| crystal | system | method | remark | back-bond strength as mean ICOHP before modification, Si–Si bonds that stay intact at surface Si bonding to 1 added F [eV] | ⟨ICOHP⟩ of intact Si–Si backbonds, after modification, surface Si with 1 added F [eV] |
|---|---|---|---|---|---|
| Br-capped Si(100)-(2×1) dimer surface, one Br per dimer atom, after F substitution of 3.4 Br per square nanometre | A = 1.18 nm² per surface cell | r²SCAN+rVV10 | from a provisional projection | -5.28 | -5.42 |